trigonal LiAg2 (space group P-3m1), Ga-for-Li substitution, 1 in 9 | GGA-PBE | cell length a: 2.931 Å | lattice parameter c: 6.856 Å | average bond length at the dopant site (12 nearest neighbors): 2.837 Å | relative change in volume per atom: -0.001 %
defect chalcopyrite CdAl2Te4, Ag-for-Cd substitution, 1 in 5 | LDA | cell length a: 6.036 Å | lattice parameter c: 11.71 Å | average bond length at the dopant site (4 nearest neighbors): 2.710 Å | relative change in volume per atom: -1.181 %
monoclinic ordered MoP0.5As1.5 (space group Cm) | GGA-PBEsol | cell length a: 8.907 Å | unit cell dimension b: 3.247 Å | lattice parameter c: 7.628 Å | β angle of the conventional unit cell: 119.7 degrees
monoclinic Ge3SSeTe (space group Cm), Li-for-Ge substitution (next to 3 Se and 3 Te), under -1.5% of biaxial strain in the (11-20) plane, 1 in 12 | GGA-PBE | cell length a: 6.841 Å | unit cell dimension b: 3.966 Å | lattice parameter c: 10.26 Å | average bond length at the dopant site (6 nearest neighbors): 2.872 Å | relative change in volume per atom: -1.631 %
NbSn2S6 (space group P-3m1) | r2SCAN+D3(BJ) | cell length a: 3.568 Å | lattice parameter c: 17.70 Å
trigonal Ga2NAs (space group P3m1) | GGA-PBEsol | cell length a: 3.572 Å | lattice parameter c: 6.028 Å
sphalerite-type CdTe, Mg-for-Cd substitution, 1 in 16 | r²SCAN | cell length a: 6.552 Å | average bond length at the dopant site (4 nearest neighbors): 2.797 Å | relative change in volume per atom: -0.272 %
B20 RhSi (space group P213), As substituting for Si, 1 in 16 | GGA-PBE | cell length a: 4.733 Å | average bond length at the dopant site (7 nearest neighbors): 2.567 Å | relative change in volume per atom: 0.923 %